| Formula | System | Theory | Remark | Result |
|---|---|---|---|---|
| β-trisilicon tetranitride | Pt incorporated on the Si sublattice, charge -2, atom: Pt with 4 N at 1.92 to 2.34 Å and 1 Si at 2.42 Å, part of the defect | r2SCAN ΔSCF | such values missed their lab check, which had only other elements; the ground state's spin is unsure | ΔE_B(Pt 4f) relative to Pt_Si (q = 0) -3.09 eV; Pt 4f BE shift due to initial-state effects, relative to the Pt-on-Si defect at q = 0 -3.45 eV; Pt 4f XPS shift due to final-state effects (referenced to platinum substituting for silicon in the 0 charge state) 0.36 eV |
| amorphous HfO₂ film between (111)-oriented platinum electrodes | Pt atom (bonded to 1 O at 2.00 Å and 9 Pt at 2.61 to 2.99 Å; bonded to the added O; 2.3 Å into the electrode from the electrode's outer plane) at interstitial O (2.9 Å into the electrode from the electrode's outer plane) in a stack | r2SCAN ΔSCF | atoms' shifts narrowly missed their lab check; one small model of the interface; the stack has a lower, rebuilt form; includes a wider rearrangement of the stack | ΔE_B(Pt 4f) relative to the electrode-interior average without the defect 0.47 eV |